Calculated properties

## In$_{2}$AgLiS$_{4}$ in #82
DD-r2SCANH results
calculated E$_{g}$^dir: 2.895 eV

## TiCu2Al in Fm-3m, +2% biaxial strain in the (110) plane
hybrid DFT (HSE06) results
DOS within ~0.2 eV of E$_{F}$: 0.345 states/eV per atom
Fermi-surface average of v$_{F}$: 6.274 10⁵ m/s
strain energy: 8.892 meV/atom
average in-plane stress (σ$_{xx}$ + σ$_{yy}$)/2 (tensile > 0): 5.005 GPa

## AlGa$_{2}$InAs$_{4}$ in #82
PET-OMAD-S (machine-learned potential) results
second-order elastic constant C$_{44}$: 42.20 GPa
Voigt-Reuss-Hill Poisson ratio ν$_{VRH}$: 0.278
Vickers hardness H$_{V}$ from an empirical formula: 4.835 GPa
polycrystalline P-wave velocity: 4.553 km/s
polycrystalline shear wave velocity: 2.527 km/s
Debye temperature Θ$_{D}$ from the average sound velocity: 290.3 K

## Ag2HgGeSe4 in I-42m, on the lattice of K2HgGeSe4
AM05 results
calculated electronic band gap: 0.0 eV

## Ca$_{2}$SrP$_{2}$ in #164
PET-OMAD-S+D3(BJ) (machine-learned potential) results
incompressibility: 43 GPa

## Ca$_{3}$Sr$_{3}$GeO$_{8}$ in #12
DFT (PBEsol) results
polycrystalline shear modulus in the Voigt-Reuss-Hill approximation: 62.30 GPa
aggregate Young's modulus Y (VRH): 155.6 GPa
highest Γ-point phonon frequency of the simulation cell: 529.8 cm^-1
formation energy referenced to the Fm$\bar{3}$m phases of Ca$_{6}$GeO$_{8}$ and Sr$_{6}$GeO$_{8}$: 30.30 meV/atom
Voigt-Reuss-Hill Poisson ratio ν$_{VRH}$: 0.249
polycrystalline P-wave velocity: 6.605 km/s

## AlZr$_{2}$ in #140
DFT (LDA) results
DOS within ~0.2 eV of E$_{F}$: 1.181 states/eV per atom

## ordered Sc$_{0.5}$Al$_{0.5}$N in #156
DFT (r2SCAN) results
lattice parameter a: 3.323 angstrom
c lattice constant: 5.184 angstrom
density ρ: 3.347 g/cm^3
average nearest-neighbor distance ⟨d$_{NN}$⟩: 1.939 angstrom
smallest first-neighbour distance of scandium: 2.026 angstrom
maximum distance from Sc to its first-shell neighbors: 2.163 angstrom

## 2H-vanadium diselenide
r2SCAN-L results
calculated electronic band gap: 0.0 eV

## Al2TaNbSe8 in Immm
hybrid DFT (HSE06) results
DOS within ~0.4 eV of E$_{F}$: 0.142 states/eV per atom

## Pd$_{2}$LaSrP$_{2}$ in #164
vdW-DF3-opt2 results
DOS within ~0.2 eV of E$_{F}$: 0.247 states/eV per atom

## HfLaP$_{2}$ in #166
DFT (r2SCAN) results
V/N: 22 Å³/atom